DFT results

Compound	Symmetry	Theory	Field gradient Vzz (Rh) [×10²¹ V/m²]	Field gradient's asymmetry (Rh)	Field gradient Vzz (Pd) [×10²¹ V/m²]	Field gradient's asymmetry (Pd)	Quadrupole coupling size (Pd) [MHz]	Highest NQR line (Pd) [MHz]
RhPdGe2	P21/m	r2SCAN	-4.54	0.53	4.73	0.64	75.5	21.2